We ran r²SCAN+D3(BJ) on WMoS2Se2 in Pm (+2% biaxial strain in the (001) plane) and found that its longest Mo bond length in the first coordination shell is 2.547 Å and its perpendicular strain ε$_{⊥}$ along the (001) normal is -0.790 %.

We ran PET-OMat-S (machine-learned potential) on rhombohedral Pt$_{3}$CuAl$_{4}$ in R3, #146 and found that its formation energy is -0.86 eV atom⁻¹.

When monoclinic GeSn$_{2}$O$_{3}$ in P2$_{1}$/m, #11 is calculated with DFT (PBE), the volume is 18.3 Å^3/atom.

We ran SevenNet-0 (machine-learned potential) on InGaO3 in R-3c (remark: without LO-TO splitting) and found that its highest-frequency Γ mode without LO–TO splitting is 602 cm⁻¹.

When hexagonal NbW$_{2}$MoSe$_{8}$ in P$\bar{6}$m2, #187 (biaxially strained by -1.5% in the (0001) plane) is calculated with DFT (PBE), the DOS near E$_{F}$ (about ±0.4 eV) is 0.227 states/eV per atom.

We ran SevenNet-l3i5 (machine-learned potential) on Cr3TlTe3 in P63/m and found that its frequency of the lowest Γ-point optical mode (negative values denote imaginary frequencies) is 15.17 cm⁻¹.

When cubic BaWO$_{3}$ in Pm$\bar{3}$m, #221 is calculated with PET-MAD-S 1.6 (machine-learned potential), the volume is 13.2 Å^3/atom.

We ran DFT (PBE) on ScPtSb in F-43m (on the lattice of ScNiSb) and found that its bulk modulus K is 201 GPa.

When monoclinic ordered Hf$_{0.25}$Ti$_{0.75}$Si$_{0.5}$Ge$_{0.5}$ in Pm, #6 (ε_[100] = -1.2%, uniaxial) is calculated with r2SCAN meta-GGA, the volume is 15.9 Å^3/atom.

We ran MACE-MPA-0 (machine-learned potential) on rhombohedral PbTiN$_{2}$ in R$\bar{3}$m, #166 and found that its C44 is 60.51 GPa.

When TiS2 in P63/mmc (-1.5% uniaxial strain along [0001], other dimensions held) is calculated with DFT-LDA, the frequency of the lowest Γ-point optical mode (negative values denote imaginary frequencies) is 23.67 cm⁻¹.

When TiNbCu4 in Amm2 is calculated with LDA (VWN), the DOS near E$_{F}$ (about ±0.2 eV) is 0.659 states/eV per atom.

When cubic NaLaSn$_{2}$O$_{6}$ in Fm$\bar{3}$m, #225 is calculated with SevenNet-l3i5 (machine-learned potential), the volume is 13.5 Å^3/atom.

We ran rSCAN on monoclinic TeSe$_{5}$ in C2, #5 and found that its computed energy gap is 0.34 eV.

When monoclinic CoNi$_{3}$Si$_{8}$ in C2/m, #12 (ε$_{biax}$ = +1.5% in the (010) plane, all other strains zero) is calculated with GFN1-xTB (tight binding), the strain energy per atom is 4.751 meV atom⁻¹ and the avg. in-plane stress (+ = tension) is 3.110 GPa.

We ran DFT-LDA on monoclinic MnSb$_{2}$S$_{4}$ in C2/m, #12 (ε$_{biax}$ = +1.5% in the (001) plane, all other strains zero) and found that its computed energy gap is 0.35 eV. As measured, unstrained MnSb2S4 (phase not stated) has a band gap of 1.0 eV (600 to 750 K, thermal gap, electrical conductivity).